Simulation summary

Crystal & System & Functional & Remark & Result \\
\hline
amorphous indium gallium zinc oxide with an atomic ratio of In:Ga:Zn = 5:1:6 & In atom (bonded to 6 O at 2.09 to 2.32 Å), pristine structure from quench run 1 & LAK on r2SCAN geometries & such values missed their lab check, which had only other elements; a learned potential made the glass & quadrupole coupling C_Q of ¹¹⁵In 183 MHz \\
B_Al–O_N pair at the 180° (10-10) domain wall in wurtzite AlN & zigzag inversion domain wall IDB*, charge +1, defect on sites (0.333, 0.667, 0) and (0.333, 0.667, -0.5) of the non-polar prototype cell, one defect in every 93 Å² of wall plane, wall held planar throughout its motion & r2SCAN+rVV10 & not checked against measurements; uncorrected for its images' field, which can attract the wall & barrier for the wall to step through the defect (easier direction) 2.078 eV; barrier for the wall to step through the defect (harder direction) 2.317 eV; highest overall climb for the wall to pass the defect (easier direction) 3.109 eV; highest overall climb for the wall to pass the defect (harder direction) 3.705 eV \\